| formula | symmetry | system | functional | remark | result |
|---|---|---|---|---|---|
| θ-CuAl2 | I4/mcm, no. 140 | - | r²SCAN + Boltzmann transport | this method missed its lab check | electron-phonon resistivity at 673 K along [100] 13.4 μΩ·cm; ρ_ph along the c axis at 673 K 12.8 μΩ·cm; direction-averaged phonon-limited resistivity at 673 K 13.2 μΩ·cm |
| TiPt8 | I4/mmm, no. 139 | - | r²SCAN + Boltzmann transport | this method missed its lab check | electron-phonon resistivity at 673 K along [100] 27.9 μΩ·cm; ρ_ph along the c axis at 673 K 24.9 μΩ·cm; direction-averaged phonon-limited resistivity at 673 K 26.8 μΩ·cm |
| C54 TiGe2 | Fddd, no. 70 | with a the shortest axis and c the longest | RPBE + Boltzmann transport | the same calculation in r2SCAN missed its lab check | electron-phonon resistivity at 673 K along [100] 36.3 μΩ·cm; phonon-limited electrical resistivity along b at 673 K 43.0 μΩ·cm; ρ_ph along the c axis at 673 K 38.0 μΩ·cm; direction-averaged phonon-limited resistivity at 673 K 38.9 μΩ·cm |
| Ru2B3 | P63/mmc | - | r²SCAN + spin-orbit coupling + Boltzmann transport | the same calculation in r2SCAN missed its lab check | electron-phonon resistivity at 673 K along [100] 12.0 μΩ·cm; ρ_ph along the c axis at 673 K 24.8 μΩ·cm; direction-averaged phonon-limited resistivity at 673 K 14.5 μΩ·cm |
| ZrCo2Si2 | I4/mmm | - | RPBE + Boltzmann transport | the same calculation in r2SCAN missed its lab check | electron-phonon resistivity at 673 K along [100] 49.9 μΩ·cm; ρ_ph along the c axis at 673 K 20.6 μΩ·cm; direction-averaged phonon-limited resistivity at 673 K 33.8 μΩ·cm |
| CoSn-type NiIn | - | - | r²SCAN + Boltzmann transport | this method missed its lab check | electron-phonon resistivity at 673 K along [100] 58.6 μΩ·cm; ρ_ph along the c axis at 673 K 8.41 μΩ·cm; direction-averaged phonon-limited resistivity at 673 K 19.6 μΩ·cm |
| D022 Al3Ta | I4/mmm, no. 139 | D022 structure | r²SCAN + spin-orbit coupling + Boltzmann transport | the same calculation in r2SCAN missed its lab check | electron-phonon resistivity at 673 K along [100] 61.2 μΩ·cm; ρ_ph along the c axis at 673 K 63.1 μΩ·cm; direction-averaged phonon-limited resistivity at 673 K 61.8 μΩ·cm |
| Ni2In3 | P-3m1, no. 164 | - | RPBE + Boltzmann transport | the same calculation in r2SCAN missed its lab check | electron-phonon resistivity at 673 K along [100] 19.3 μΩ·cm; ρ_ph along the c axis at 673 K 28.9 μΩ·cm; direction-averaged phonon-limited resistivity at 673 K 21.7 μΩ·cm |